harmonic transition-state theory on optB88-vdW//rev-vdW-DF2 predicts that formation of cyclo[CH2CH2CH2CHCH]* and H* from cyclo[CH2CH2CH2CH2CH]* on the Rh(100) facet (remark: the same calculation in rev-vdW-DF2 missed its lab check on barriers) has a 200 °C forward rate constant, log10(k/s⁻¹) of 10.6, a 300 °C forward rate constant, log10(k/s⁻¹) of 10.9, a 400 °C forward rate constant, log10(k/s⁻¹) of 11.2 and a lg(k_rev/s⁻¹) at 300 °C, site-normalised, unit coverages of 6.8.

harmonic transition-state theory on RPBE//rev-vdW-DF2 predicts that the reaction TaCl5* → TaCl4* + Cl* on Al-terminated Al3Ta(110) precovered with 3.6 CH3CH(CH2)CH3 per nm² (lateral cell area: 1.4 nm²) (remark: the layer rearranges into a higher form than its reference, and a lower one may exist; may be too fast, as any rise to the separated fragments isn't counted; the reactant is unbound in this method, so this means little) has a 200 °C forward rate constant, log10(k/s⁻¹) of 9.3, a 300 °C forward rate constant, log10(k/s⁻¹) of 9.9 and a 400 °C forward rate constant, log10(k/s⁻¹) of 10.3.

harmonic transition-state theory on r2SCAN+rVV10//rev-vdW-DF2 gives CH3CH(CH3)NCHCNCH(CH3)CH3* → CH3CH(CH3)NCHCNC(CH3)CH3* + H* on Co/Si-terminated CoSi2(110) (remark: the same calculation in rev-vdW-DF2 missed its lab check on barriers) a 200 °C forward rate constant, log10(k/s⁻¹) of 2.9, a 300 °C forward rate constant, log10(k/s⁻¹) of 4.6, a 400 °C forward rate constant, log10(k/s⁻¹) of 5.8 and a lg(k_rev/s⁻¹) at 300 °C, site-normalised, unit coverages of 6.5.

harmonic transition-state theory on optB88-vdW//rev-vdW-DF2 predicts that the dissociation of Ir(cyclo[C(CH2CH2)CHCHCHCH])(CHD)* into Ir(CHD)* and cyclo[C(CH2CH2)CHCHCHCH]* on the Ir(100) surface (chd: 1,3-cyclohexadiene) (remark: the same calculation in rev-vdW-DF2 missed its lab check on barriers; an adsorbate's ring lies on the surface, and has nearly left its metal) has a 200 °C forward rate constant, log10(k/s⁻¹) of 4.5, a 300 °C forward rate constant, log10(k/s⁻¹) of 6.0 and a 400 °C forward rate constant, log10(k/s⁻¹) of 7.1.

harmonic transition-state theory on RPBE//rev-vdW-DF2 gives the dissociation of RuH2(PF3)4* into RuH(PF3)4* and H* on the Al-terminated RuAl(100) surface precovered with 14.9 Al atoms/nm² (lateral cell area: 1.61 nm²) (remark: the layer is metastable; may be too fast, as any rise to the separated fragments isn't counted; the reactant is unbound in this method, so this means little) a 200 °C forward rate constant, log10(k/s⁻¹) of 11.6, a 300 °C forward rate constant, log10(k/s⁻¹) of 11.9 and a 400 °C forward rate constant, log10(k/s⁻¹) of 12.1.

harmonic transition-state theory on RPBE//rev-vdW-DF2 predicts that the reaction EtCpH* → (EtCp)* + H* on Al-terminated Ni2Al3(10-11) (EtCpH: 1-ethylcyclopentadiene) has a 200 °C forward rate constant, log10(k/s⁻¹) of 9.8, a 300 °C forward rate constant, log10(k/s⁻¹) of 10.5, a 400 °C forward rate constant, log10(k/s⁻¹) of 11.0, a lg(k_rev/s⁻¹) at 300 °C, site-normalised, unit coverages of 6.7 and a log₁₀ of the surface reaction probability per collision from the gas phase at 300 °C of -2.1.

harmonic transition-state theory on optB88-vdW//rev-vdW-DF2 predicts that the fragmentation of surface-bound Al(CH3)2Cl into Al(CH3)Cl and CH3 adsorbates on Al-terminated Al3Ti(110) after preadsorption of 6.4 × 10¹⁴ I atoms/cm² (lateral cell area: 1.4 nm²) (remark: the same calculation in rev-vdW-DF2 missed its lab check on clean surfaces' barriers; the surface itself rearranges; the layer rearranges into a lower form than its reference; an adsorbed state may be short-lived; the layer has a lower arrangement that the search missed; the barrier may be too high, as the path starts above the reactants' lowest state; counts from the reactant's rearranged layer; the top may be too high, as its layer is in a higher form than the reactant's; DFT didn't follow the whole path; may be too fast, as any rise to the separated fragments isn't counted) has a 200 °C forward rate constant, log10(k/s⁻¹) of -10.4, a 300 °C forward rate constant, log10(k/s⁻¹) of -6.6 and a 400 °C forward rate constant, log10(k/s⁻¹) of -4.0.

harmonic transition-state theory on optB88-vdW//rev-vdW-DF2 gives the reaction Al(CH3CH(CH2)CH3)I2* → AlI2* + CH3CH(CH2)CH3* on Al/Cu-terminated θ-CuAl2(101) (remark: the same calculation in rev-vdW-DF2 missed its lab check on barriers) a 200 °C forward rate constant, log10(k/s⁻¹) of 4.9, a 300 °C forward rate constant, log10(k/s⁻¹) of 6.2, a 400 °C forward rate constant, log10(k/s⁻¹) of 7.1, a lg(k_rev/s⁻¹) at 300 °C, site-normalised, unit coverages of 9.0 and a log₁₀ of the surface reaction probability per collision from the gas phase at 300 °C of 0.0.

harmonic transition-state theory on rev-vdW-DF2 predicts that the reaction Al(CH3)2BrCl* + ZrBr3* → Zr(CH3)Br3* + Al(CH3)BrCl* on Al-terminated D023-ZrAl3(110) (remark: this method missed its lab check on barriers; further bonds break past the saddle) has a log10 of the forward rate constant in s⁻¹ at 200 °C, per site at unit coverages of -2.0, a log10 of the forward rate constant in s⁻¹ at 300 °C, per site at unit coverages of 0.5, a log10 of the forward rate constant in s⁻¹ at 400 °C, per site at unit coverages of 2.2 and a lg(k_rev/s⁻¹) at 300 °C, site-normalised, unit coverages of -6.4.

harmonic transition-state theory on optB88-vdW//rev-vdW-DF2 predicts that the reaction AlClF2* → AlClF* + F* on Al-terminated NiAl(100) (remark: the same calculation in rev-vdW-DF2 missed its lab check on barriers) has a 200 °C forward rate constant, log10(k/s⁻¹) of 8.8, a 300 °C forward rate constant, log10(k/s⁻¹) of 9.6, a 400 °C forward rate constant, log10(k/s⁻¹) of 10.1, a lg(k_rev/s⁻¹) at 300 °C, site-normalised, unit coverages of 9.5 and a log₁₀ of the surface reaction probability per collision from the gas phase at 300 °C of 0.0.

harmonic transition-state theory on rev-vdW-DF2 predicts that the reaction Ru(cyclo[CH2CHCHCHCHCH])(PhEt)* → Ru(PhEt)* + cyclo[CH2CHCHCHCHCH]* on Ru(0001) (PhEt: ethylbenzene) (remark: this method missed its lab check on barriers; an adsorbate's ring lies on the surface, and has nearly left its metal; only an estimate, as no saddle converged) has a 200 °C forward rate constant, log10(k/s⁻¹) of 9.2, a 300 °C forward rate constant, log10(k/s⁻¹) of 10.0 and a 400 °C forward rate constant, log10(k/s⁻¹) of 10.6.

harmonic transition-state theory on optB88-vdW//rev-vdW-DF2 predicts that the reaction H2* + F* → HF* + H* on Si-terminated HfSi(210) (axes b < c < a) (remark: the same calculation in rev-vdW-DF2 missed its lab check on barriers) has a log10 of the forward rate constant in s⁻¹ at 200 °C, per site at unit coverages of -5.5, a log10 of the forward rate constant in s⁻¹ at 300 °C, per site at unit coverages of -2.4, a log10 of the forward rate constant in s⁻¹ at 400 °C, per site at unit coverages of -0.3 and a lg(k_rev/s⁻¹) at 300 °C, site-normalised, unit coverages of 10.2.

harmonic transition-state theory on r2SCAN+rVV10//rev-vdW-DF2 predicts that the MoOBr2–O bond-breaking step MoO2Br2* → MoOBr2* + O* on Si-terminated t-MoSi2(112) with 4.0 N(CH3)2 nm⁻² preadsorbed (lateral cell area: 1.24 nm²) (remark: the same calculation in rev-vdW-DF2 missed its lab check on clean surfaces' barriers; the surface itself rearranges; may be too fast, as any rise to the separated fragments isn't counted) has a 200 °C forward rate constant, log10(k/s⁻¹) of 9.8, a 300 °C forward rate constant, log10(k/s⁻¹) of 10.4 and a 400 °C forward rate constant, log10(k/s⁻¹) of 10.8.

harmonic transition-state theory on rev-vdW-DF2 predicts that the reaction Mo(CO)* → Mo* + CO* on Mo/N-terminated β-Mo2N(001) (remark: this method missed its lab check on barriers; an earlier saddle may be higher) has a 200 °C forward rate constant, log10(k/s⁻¹) of 10.7, a 300 °C forward rate constant, log10(k/s⁻¹) of 11.2, a 400 °C forward rate constant, log10(k/s⁻¹) of 11.5 and a lg(k_rev/s⁻¹) at 300 °C, site-normalised, unit coverages of 11.0.

harmonic transition-state theory on r2SCAN+rVV10//rev-vdW-DF2 predicts that SiF2I2* → SiF2I* + I* on Si/Ti-terminated Ti5Si3(0001) (remark: the same calculation in rev-vdW-DF2 missed its lab check on barriers; run without spin, with rev-vdW-DF2's change with spin added; the program warned about an electronic state; an adsorbate has partly split; it probably has a faster way to split) has a 200 °C forward rate constant, log10(k/s⁻¹) of 11.0, a 300 °C forward rate constant, log10(k/s⁻¹) of 11.3 and a 400 °C forward rate constant, log10(k/s⁻¹) of 11.5.

harmonic transition-state theory on rev-vdW-DF2 predicts that N2H4(ads) → 2 NH2(ads) on Pt(111) (remark: this method missed its lab check on barriers; only an estimate, as no saddle converged) has a 200 °C forward rate constant, log10(k/s⁻¹) of 7.0, a 300 °C forward rate constant, log10(k/s⁻¹) of 7.9, a 400 °C forward rate constant, log10(k/s⁻¹) of 8.5, a lg(k_rev/s⁻¹) at 300 °C, site-normalised, unit coverages of 2.6 and a log₁₀ of the surface reaction probability per collision from the gas phase at 300 °C of 0.0.

harmonic transition-state theory on optB88-vdW//rev-vdW-DF2 gives the reaction CH3CH2OH* → CH3CH2O* + H* on Mo(110) precovered with 1.7 C6H6 per nm² (1.75 nm² cell) (remark: the same calculation in rev-vdW-DF2 missed its lab check on clean surfaces' barriers) a 200 °C forward rate constant, log10(k/s⁻¹) of 13.0, a 300 °C forward rate constant, log10(k/s⁻¹) of 13.0, a 400 °C forward rate constant, log10(k/s⁻¹) of 13.0 and a lg(k_rev/s⁻¹) at 300 °C, site-normalised, unit coverages of -2.3.

harmonic transition-state theory on rev-vdW-DF2 gives the surface step IrCl(CO)3(ads) → IrCl(CO)2(ads) + CO(ads) on Al/Ir-terminated IrAl(110) with a preadsorbed CH3 coverage of 5.9 nm⁻² (lateral cell area: 1.02 nm²) (remark: this method missed its lab check on clean surfaces' barriers; may be too fast, as any rise to the separated fragments isn't counted) a 200 °C forward rate constant, log10(k/s⁻¹) of 8.6, a 300 °C forward rate constant, log10(k/s⁻¹) of 9.3, a 400 °C forward rate constant, log10(k/s⁻¹) of 9.8 and a log10 of the unblocked reaction probability per gas-surface encounter at 300 °C (no blocking by the layer) of 0.0.

harmonic transition-state theory on r2SCAN+rVV10//rev-vdW-DF2 gives the reaction IrCl(CO)3* → Ir(CO)3* + Cl* on Si-terminated IrSi(011) (axes b < a < c) precovered with 7.6 CH3 per nm² (lateral cell area: 1.57 nm²) (remark: the same calculation in rev-vdW-DF2 missed its lab check on clean surfaces' barriers; an adsorbed state may be short-lived; the saddle has no imaginary mode on a rigid slab; the surface itself rearranges; the layer rearranges into a higher form than its reference, and a lower one may exist; may be too fast, as any rise to the separated fragments isn't counted) a 200 °C forward rate constant, log10(k/s⁻¹) of 1.9, a 300 °C forward rate constant, log10(k/s⁻¹) of 3.0 and a 400 °C forward rate constant, log10(k/s⁻¹) of 3.8.

harmonic transition-state theory on optB88-vdW//rev-vdW-DF2 gives the reaction SiF2N(CH3)2* → N(CH3)2* + SiF2* on Si/Ti-terminated C54-TiSi2(131) (axes a < b < c) (remark: the same calculation in rev-vdW-DF2 missed its lab check on barriers) a 200 °C forward rate constant, log10(k/s⁻¹) of 8.2, a 300 °C forward rate constant, log10(k/s⁻¹) of 9.1, a 400 °C forward rate constant, log10(k/s⁻¹) of 9.8 and a lg(k_rev/s⁻¹) at 300 °C, site-normalised, unit coverages of 9.1.

harmonic transition-state theory on optB88-vdW//rev-vdW-DF2 predicts that the reaction Al(EtCp)(CH3)* → Al(EtCp)* + CH3* on Al/Co-terminated CoAl(110) (remark: the same calculation in rev-vdW-DF2 missed its lab check on barriers; an adsorbate's ring lies on the surface, and has nearly left its metal; a much lower path may exist) has a 200 °C forward rate constant, log10(k/s⁻¹) of -4.1, a 300 °C forward rate constant, log10(k/s⁻¹) of -1.4 and a 400 °C forward rate constant, log10(k/s⁻¹) of 0.5.

harmonic transition-state theory on RPBE//rev-vdW-DF2 predicts that the reaction TiCl4* → TiCl3* + Cl* on Al-terminated γ-TiAl(110) precovered with 8.8 Cl per nm² (lateral cell area: 1.37 nm²) (remark: the surface itself rearranges; the layer has a lower arrangement that the search missed; the layer rearranges into a higher form than its reference, and a lower one may exist; the search may have missed a lower arrangement of the layer; may include a further rebuilding of the surface; the layer is metastable; only an estimate, as no saddle converged; may be too fast, as any rise to the separated fragments isn't counted; the reactant is unbound in this method, so this means little) has a 200 °C forward rate constant, log10(k/s⁻¹) of -31.1, a 300 °C forward rate constant, log10(k/s⁻¹) of -23.7 and a 400 °C forward rate constant, log10(k/s⁻¹) of -18.6.

harmonic transition-state theory on optB88-vdW//rev-vdW-DF2 predicts that the reaction SiICH2CHCH2* → SiCH2CHCH2* + I* on Ni/Si-terminated NiSi(010) (axes b < a < c) (remark: the same calculation in rev-vdW-DF2 missed its lab check on barriers) has a 200 °C forward rate constant, log10(k/s⁻¹) of 10.9, a 300 °C forward rate constant, log10(k/s⁻¹) of 11.2, a 400 °C forward rate constant, log10(k/s⁻¹) of 11.3 and a lg(k_rev/s⁻¹) at 300 °C, site-normalised, unit coverages of 10.8.

harmonic transition-state theory on RPBE//rev-vdW-DF2 predicts that the reaction CO2* → CO* + O* on Si-terminated ZrSi2(021) (axes c < a < b) has a 200 °C forward rate constant, log10(k/s⁻¹) of 9.5, a 300 °C forward rate constant, log10(k/s⁻¹) of 10.1, a 400 °C forward rate constant, log10(k/s⁻¹) of 10.6, a lg(k_rev/s⁻¹) at 300 °C, site-normalised, unit coverages of -1.4 and a log₁₀ of the surface reaction probability per collision from the gas phase at 300 °C of -7.5.

harmonic transition-state theory on rev-vdW-DF2 gives the reaction SiH2I2* → SiHI2* + H* on Si-terminated PtSi(011) (axes b < a < c) precovered with 15.8 Si per nm² (1.58 nm² cell) (remark: this method missed its lab check on clean surfaces' barriers; the search may have missed a lower arrangement of the layer) a 200 °C forward rate constant, log10(k/s⁻¹) of 8.3, a 300 °C forward rate constant, log10(k/s⁻¹) of 9.0, a 400 °C forward rate constant, log10(k/s⁻¹) of 9.6 and a log₁₀ of the surface reaction probability per collision from the gas phase at 300 °C of -2.6.

harmonic transition-state theory on r2SCAN+rVV10//rev-vdW-DF2 predicts that AlHCl2* dissociation to AlCl2* + H* at the (0001) surface of cobalt (remark: the same calculation in rev-vdW-DF2 missed its lab check on barriers; a bond is so stretched that an adsorbate may be little more than its pieces; no saddle, as the path falls straight to the products) has a 200 °C forward rate constant, log10(k/s⁻¹) of 12.4, a 300 °C forward rate constant, log10(k/s⁻¹) of 12.3 and a 400 °C forward rate constant, log10(k/s⁻¹) of 12.2.

harmonic transition-state theory on r2SCAN+rVV10//rev-vdW-DF2 predicts that the reaction RuCl4* → RuCl3* + Cl* on Ru/Si-terminated CsCl-type RuSi(110) with 4.1 N(CH3)2 per nm² preadsorbed (lateral cell area: 0.97 nm²) (remark: the same calculation in rev-vdW-DF2 missed its lab check on clean surfaces' barriers; the surface itself rearranges; the layer rearranges into a higher form than its reference, and a lower one may exist; an adsorbed state may be short-lived; the saddle has no imaginary mode on a rigid slab; may be too fast, as any rise to the separated fragments isn't counted; may be bound too weakly, as this method favours another spin) has a 200 °C forward rate constant, log10(k/s⁻¹) of 7.6, a 300 °C forward rate constant, log10(k/s⁻¹) of 8.6 and a 400 °C forward rate constant, log10(k/s⁻¹) of 9.3.

harmonic transition-state theory on RPBE//rev-vdW-DF2 predicts that the reaction Ti(N(CH3)2)3(Cp)* + H* → Ti(N(CH3)2)2(Cp)* + HN(CH3)2* on N/Ti-terminated TiN(100) has a log10 of the forward rate constant in s⁻¹ at 200 °C, per site at unit coverages of 2.3, a log10 of the forward rate constant in s⁻¹ at 300 °C, per site at unit coverages of 4.2, a log10 of the forward rate constant in s⁻¹ at 400 °C, per site at unit coverages of 5.6 and a lg(k_rev/s⁻¹) at 300 °C, site-normalised, unit coverages of -12.1.

harmonic transition-state theory on rev-vdW-DF2 predicts that the reaction of adsorbed NH3 with adsorbed oxygen to form adsorbed NH2 and adsorbed OH on Al/Cu-terminated η2-CuAl(001), with cell axes ordered b < c < a (remark: this method missed its lab check on barriers; a lower minimum lies just before the saddle) has a log10 of the forward rate constant in s⁻¹ at 200 °C, per site at unit coverages of 13.0, a log10 of the forward rate constant in s⁻¹ at 300 °C, per site at unit coverages of 13.1 and a log10 of the forward rate constant in s⁻¹ at 400 °C, per site at unit coverages of 13.1.